Computed values

two-atom system of uncharged N and Ne in free space, lowest electronic state found, relative to the separate atoms by scalar-relativistic CCSD(T) (remark: not checked against measurements) → potential energy of interaction with the atoms 1.3 Å apart 6.218 eV, potential energy of interaction with the atoms 1.4 Å apart 5.097 eV, potential energy of interaction with the atoms 1.5 Å apart 4.219 eV, potential energy of interaction with the atoms 1.6 Å apart 2.904 eV, potential energy of interaction with the atoms 1.8 Å apart 1.352 eV, potential energy of interaction with the atoms 2 Å apart 0.614 eV
HCOO on Ru(0001), 1.02 nm² cell by rev-vdW-DF2 → Φ(θ = 9.8 nm⁻²) 6.33 eV, average Bader charge per adsorbate at a coverage of 9.8 nm⁻² -0.49 e
a-SiO₂ with a surface OH coverage of 4.1 per nm², reaction O-H* + MoCl5 → O-MoCl4* + HCl at a full inhibitor layer of (dimethylamino)trimethylsilane (bound by SiMe3(NMe2) + H* → SiC3H9* + C2H7N; 2.8 per nm²), less one molecule per cell,, 1.45 nm² cell, gas at 10 Pa by transition-state theory on r2SCAN+rVV10 (remark: not checked against measurements; one patch of a glass that a learned potential made; the slab has a lower form; with estimated vibrations) → Arrhenius activation energy for reaction from the adsorbed state (400 °C) 0.70 eV, log10 of the frequency factor for reaction of the adsorbed molecule in s⁻¹ at 400 °C 12.1, log10[k(400 °C)/s⁻¹] for the adsorbed precursor state reacting 6.8, log10 of the reaction probability per impingement at T = 400 °C -5.9
substitutional Al on Ti sites at the (113) twin boundary of C54-TiSi₂, one solute atom per 0.72 nm², with a the shortest axis and c the longest by RPBE (remark: not checked against measurements; the fracture surfaces are metastable) → Rice-Wang embrittlement energy per solute atom, signed negative for embrittlers and positive for cohesion enhancers, solute not redistributed after cleavage -0.63 eV